{"formula": "cubic Ca3Ir4Ge4", "sg": "#217", "case": "r2SCAN structure", "xc": "r²SCAN", "mean Fermi velocity v_F [×10⁵ m/s]": 2.86}